Calculated properties

formula; space group; method; remark; ΔH_mix relative to ZrGe2SiO8 (Pmmm) and ZrHf2SiO8 (Pmmm) [meV/atom]
ZrHfGeSiO8; No. 47; SevenNet-0 (machine-learned potential); doubtful: the cell and its end members may not have kept one structure; 26.05